Computed values

Ca2CdO3 (C2/c) was studied in DFT-PBEsol, where its energy relative to the Immm order equals 0.277 meV/atom.
monoclinic CaPb2Te3 (C2/m) was studied in DFT-HSE06, where its energy relative to the Immm order equals 4.140 meV/atom.
triclinic Ba3SrAu2O (P1) was studied in optB88-vdW (remark: doubtful: it includes the strain energy of another functional's geometry), where its energy relative to the Immm order equals 25.98 meV/atom.
monoclinic Na2GaI3 (C2/m) (C2/m-ordered) was studied in DFT-r2SCAN, where its energy relative to the Immm order equals 2.029 meV/atom.
monoclinic Sn2GeSe3 (C2/m) (C2/m-ordered) was studied in DFT-r2SCAN, where its energy relative to the Immm order equals -3.625 meV/atom.
orthorhombic Y2S2Se (Imm2) was studied in MACE-MPA-0+D3(BJ) (machine-learned potential), where its energy relative to the Immm order equals 23.43 meV/atom.
monoclinic Y3PS2 (C2/m) (C2/m-ordered) was studied in DFT (LDA) (remark: doubtful: it includes the strain energy of another functional's geometry), where its energy relative to the Immm order equals 2.143 meV/atom.
Within SCAN, NaIn2Br3 (C2/c) (C2 order with 56% unlike pairs) (remark: doubtful: it includes the strain energy of another functional's geometry) is found to have an energy relative to the Immm order of 5.238 meV/atom.
monoclinic In2GaSb3 (C2/c) was studied in DFT-HSE06 (remark: doubtful: it includes the strain energy of another functional's geometry), where its energy relative to the Immm order equals -1.593 meV/atom.
orthorhombic HfSn2SiO8 (Pmm2) was studied in DFT-HSE06, where its energy relative to the Immm order equals 20.30 meV/atom.
orthorhombic Sr2CaMgCl8 (Cmmm) was studied in DFT-HSE06, where its energy relative to the Immm order equals -2.568 meV/atom.
monoclinic MgSn2Se3 (C2/m) (Imm2-ordered) was studied in DFT-PBEsol, where its energy relative to the Immm order equals 0.001 meV/atom.
Within DFT-r2SCAN, MgNi2O3 (C2/m) (remark: doubtful: two programs disagree under PBEsol) is found to have an energy relative to the Immm order of -2.749 meV/atom.
Within DFT-HSE06, monoclinic Ru2CuAl6 (C2/c) (remark: doubtful: it includes the strain energy of another functional's geometry) is found to have an energy relative to the Immm order of 3.857 meV/atom.
Within DFT (LDA), monoclinic Sc3As2Se (C2/c) (remark: doubtful: it includes the strain energy of another functional's geometry) is found to have an energy relative to the Immm order of -0.258 meV/atom.
orthorhombic Ba2SrCaP2O (Cmcm) was studied in TPSS (remark: doubtful: it includes the strain energy of another functional's geometry), where its energy relative to the Immm order equals -8.149 meV/atom.